Simulation summary

According to HSE06, titanite-type CaGe<sub>2</sub>O<sub>5</sub> (space group C2/c, No. 15) has a calculated minimum direct energy gap of 4.66 eV.
According to r2SCAN, MnGa<sub>4</sub>P<sub>5</sub> (space group I-4, No. 82) has an atomic volume of 20.4 Å³/atom.
According to HSE06 under pressure (with r²SCAN's cells and pressures), Ca<sub>3</sub>LaSbTe<sub>3</sub> (space group P4<sub>2</sub>/mcm, No. 132) has a HSE06 volume deformation potential of the minimum direct band gap of 2.62 eV.
At the r2SCAN level, Ca<sub>2</sub>EuCoO<sub>5</sub> (space group P4mm, No. 99) shows a B<sub>0</sub> of 153 GPa.
At the PBE level, Ba<sub>2</sub>SrV<sub>2</sub>O<sub>8</sub> (space group P-3, No. 147) shows an atomic volume of 20.6 Å³/atom.
At the r2SCAN level, BaCrHO2 (space group Amm2) shows a largest atomic magnetic moment of 2.18 μB, a spontaneous magnetization of 0.00 T and a lowest energy among non-FM spin configurations, referenced to FM of -214 meV per magnetic atom.
According to r2SCAN, ScPd<sub>2</sub>Al<sub>3</sub> (space group P6/mmm, No. 191) has a theoretical density of 5.60 g/cm³, an E<sub>hull</sub> (compound itself excluded from the hull) of 34 meV/atom, a cohesive energy (E<sub>coh</sub>) of 4.65 eV/atom and a N(E<sub>F</sub>) of 0.35 per eV per atom.
According to r²SCAN+rVV10, Sr2MgS3 (space group P-3m1) has a theoretical density of 3.45 g/cm³, an E<sub>hull</sub> (compound itself excluded from the hull) of 69 meV/atom and a cohesive energy (E<sub>coh</sub>) of 4.65 eV/atom.
According to r2SCAN, NbCo<sub>2</sub>Si<sub>2</sub> (space group I4/mmm, No. 139) has a theoretical density of 7.05 g/cm³, an E<sub>hull</sub> (compound itself excluded from the hull) of 121 meV/atom, a cohesive energy (E<sub>coh</sub>) of 5.53 eV/atom and a N(E<sub>F</sub>) of 0.43 per eV per atom.
According to PBE, Hf<sub>2</sub>RuPdSb<sub>2</sub> (space group I-42d, No. 122) has a calculated band-gap energy of 0.79 eV.
According to r²SCAN+rVV10, Bi<sub>2</sub>CdO<sub>6</sub> (space group P-31m, No. 162) has a shear modulus G of 25 GPa and a Young's modulus E of 65.7 GPa.
According to HSE06, Bi<sub>2</sub>TeO<sub>6</sub> (space group Cmce, No. 64) has a calculated minimum direct energy gap of 2.86 eV.